MgC₂ in P4₂/mnm, (110) facet, 8.3 Å film / r²SCAN+rVV10 / surface energy 0.92 J m⁻²
ZnSrO₂ in Pnma, (010) facet, 8.3 Å film / SevenNet-0 (machine-learned potential) / surface energy 1.17 J m⁻²
Ru₅Nb₂Ta in Pbam, (100) facet, 5.4 Å film / PET-MAD-S 1.6 (machine-learned potential) / surface energy 3.03 J m⁻²
AlNaH₄ in I4₁/a, (101) facet, 4.5 Å film / PBEsol / surface energy 0.20 J m⁻²
InCuPt₂ in I4/mmm, (100) facet, 4.0 Å film / PBEsol / surface energy 1.75 J m⁻²
MoZnN₂ in P6₃mc, (112̄0) facet, 7.2 Å film / PBEsol / surface energy 2.71 J m⁻²
MgAu5Cu4 in P4/mmm, (101) surface, 12.4 Å film / MS-PBEl (remark: doubtful: it includes the strain energy of another functional's geometry) / surface energy 1.31 J m⁻²
BiCsSTe in R3m, (112̄0) facet, 6.5 Å film / r²SCAN+D4 / surface energy 0.35 J m⁻²
PtPd4 in I4/m, (110) surface, 4.3 Å film / MACE-MPA-0 (machine-learned potential) / surface energy 1.62 J m⁻²
ordered NbW₀.₅Mo₁.₅ in Cmmm, (010) facet, 6.7 Å film / PET-OMAD-S (machine-learned potential) / surface energy 3.03 J m⁻²
Al₄InP₂As₃ in Imm2, (100) facet, 4.0 Å film / optB86b-vdW (remark: doubtful: it includes the strain energy of another functional's geometry) / surface energy 0.76 J m⁻²
MnNiP in P4/nmm, (100) surface, 8.4 Å film / r²SCAN+rVV10 / surface energy 1.68 J m⁻²
TiTaAl2C4 in C2/m, (010) surface, 7.7 Å film / r²SCAN / surface energy 2.88 J m⁻²
Mo₃Ta₄ in R3̄m, (0001) facet, 19.6 Å film / EAM (force field) / surface energy 2.89 J m⁻²
Ga₂CuAu₄ in Pbam, (110) facet, 10.9 Å film / PBEsol / surface energy 0.92 J m⁻²
PuCl₃ in P6₃/m, (0001) facet, 10.4 Å film / LDA+U+SOC (remark: doubtful: it includes the strain energy of another functional's geometry) / surface energy 0.55 J m⁻²
BaCaC2O6 in P21/m, (010) surface, 7.8 Å film / PBEsol / surface energy 0.75 J m⁻²
ZnAgNiLa₂ in P2₁/m, (001) facet, 20.7 Å film / r²SCAN / surface energy 0.73 J m⁻²
Sn₂Ni₃CuAu in Cm, (010) facet, 9.8 Å film / PET-OMat-S (machine-learned potential) / surface energy 1.05 J m⁻²
CoPt2Al4 in R-3m, (10-11) surface, 10.7 Å film / PBEsol / surface energy 1.98 J m⁻²
VCsSe₃ in C222₁, (110) facet, 19.4 Å film / LDA (remark: doubtful: it includes the strain energy of another functional's geometry) / surface energy 0.20 J m⁻²
Hf4CN3 in P-3m1, (10-10) surface, 8.2 Å film / r²SCAN / surface energy 2.45 J m⁻²
CaSrNCl in R3m, (112̄0) facet, 3.7 Å film / HSE06 / surface energy 0.60 J m⁻²
Sc6ZnAl5 in Cmmm, (010) surface, 21.2 Å film / PBEsol / surface energy 1.47 J m⁻²